vdW-DF3-opt1 gives the (100) surface plane of BiSnAu₂ (space group Pmmn, #59) (6.6 Å thick layer) a density of states within about 0.2 eV of the Fermi level of 0.507 states/eV per atom.

hybrid DFT (HSE06) gives a (100)-oriented slab of CoScC₂ (~12 Å thick, outermost Co replaced by Ni) a density of states within about 0.2 eV of the Fermi level of 0.255 states/eV per atom.

optB88-vdW predicts that the (010) surface of La2IrPd (space group Amm2) (5.9 Å film) has a density of states within about 0.2 eV of the Fermi level of 0.632 states/eV per atom.

DFT (r2SCAN) predicts that a (101)-oriented slab of Ni₄Co₂Zr (~11 Å thick, indexed on the ordered crystal's axes) has a density of states within about 0.2 eV of the Fermi level of 0.881 states/eV per atom, a spin polarisation near the Fermi level of -51.32 % and a largest spin moment on one atom of 1.993 μB.

HSE03 gives the (110) surface plane of BiSc₃Te₂ (space group I4/mmm, #139) (11.7 Å thick layer) a density of states within about 0.2 eV of the Fermi level of 0.555 states/eV per atom.

optB88-vdW predicts that the (112̄0) surface plane of Mo₃TaC₂N₂ (space group P6̄m2, #187) (5.8 Å thick layer) has a density of states within about 0.2 eV of the Fermi level of 0.648 states/eV per atom.

hybrid DFT (HSE06) gives a (101̄0)-oriented slab of AlYMg (around 9 Å in thickness) a density of states within about 0.2 eV of the Fermi level of 0.816 states/eV per atom.

WC gives Al₂NiNb (space group P4/mmm, #123) a density of states within about 0.2 eV of the Fermi level of 0.454 states/eV per atom and a mean Fermi velocity of 4.273 10⁵ m/s.